Computed values

rock-salt TiN (space group Fm-3m, cubic) by PBEsol (remark: doubtful: it includes the strain energy of another functional's geometry) → energy of formation -1.9 eV per atom [experiment: formation enthalpy -334.4 kJ/mol, or -1.733 eV/atom (298 K)]
trigonal WMo3SSe7 (space group P3m1, trigonal), neutral S antisite on the Se site (S_{Se}) (site 2 of 7), pure-element reservoirs, 36-atom supercell by PBE (remark: doubtful: it includes the strain energy of another functional's geometry) → defect formation energy -0.4 eV